Calculated properties

formula & space group & method & result \\
\hline
C8H7BrO2Ru & P-1 & GW (G0W0@r2SCAN) & calculated VBM–CBM gap 4.89 eV \\
YAgTe2 & P-3m1, #164 & PET-OMat-S+D3(BJ) (machine-learned potential) & compression modulus 56 GPa \\